{"formula": "Cs2MnO4", "sg": "Pnma, no. 62", "case": "element: Mn", "xc": "PBEsol+U+V (U and V by linear response)", "maximum atomic moment m_max within PBEsol+U+V [Bohr magnetons]": 0.76}
{"formula": "CuAu-ordered InAlAs2", "sg": "P-4m2", "xc": "r²SCAN+rVV10", "E_form [eV atom⁻¹]": -0.47}
{"formula": "HgGa2Si2Se2", "sg": "R-3m", "xc": "r²SCAN+rVV10", "cell volume per atom [Å³ per atom]": 24.7}
{"formula": "Ge4S5", "sg": "C2/m, no. 12", "xc": "r²SCAN+rVV10", "E_form [eV atom⁻¹]": -0.21}
{"formula": "P2Si3Zn", "sg": "Cmc21, no. 36", "xc": "HSEsol", "net magnetic moment μ [μB/atom]": 0.00}
{"formula": "H2LiPd", "sg": "P4/mmm, no. 123", "xc": "r²SCAN", "E_form [eV atom⁻¹]": -0.38}
{"formula": "Ni4SiTe2", "sg": "R-3m", "xc": "r²SCAN", "crystallographic density Dx [g/cc]": 7.24, "formation energy with respect to competing phases [meV atom⁻¹]": 45, "electronic density of states at the Fermi level N(EF) [per eV per atom]": 0.60}
{"formula": "O6Y3Zr(11-20)", "sg": "R-3, no. 148", "xc": "r²SCAN+rVV10", "remark": "may be polar", "surface formation energy [J m⁻²]": 1.23}